monoclinic BiSbBr6 (C2) was studied in r2SCAN+D3(BJ) (remark: doubtful: it includes the strain energy of another functional's geometry), where its energy of mixing ΔE_mix (reference states: BiBr3 and SbBr3, both in space group C2/m) equals 0.338 meV atom⁻¹.